Calculated properties

- C grain-boundary diffusion in fcc Cu along the Σ5 (210)[001] symmetric tilt boundary: RPBE (remark: the same calculation in r2SCAN missed its lab check) relative energy of substitutional C, referenced to the most stable C state there 0.28 eV, E(C_i) − E(most stable C state there) 0.00 eV